formula & symmetry & case & functional & average volume per atom [Å³ per atom] \\
\hline
trigonal Sn₂GeSi₅ & P3m1, trigonal & +0.8% (0001) biaxial strain & HISS+SOC & 23.8 \\
ZrZn2Sb & I-4m2 & - & GGA-PBEsol & 18.1 \\